DFT results

SiC (F-43m), substitutional Ta on the Si site at the Si-core 90° Shockley partial, Burgers vector 1/6⟨112⟩, line along ⟨110⟩, glide plane (111), core structure: glide set, with the double-period reconstruction, one defect per 12.3 Å of line
functional: r2SCAN
remark: not checked against measurements
(+1/0) transition level above the bulk valence band maximum for the defect at the dislocation core: 1.64 eV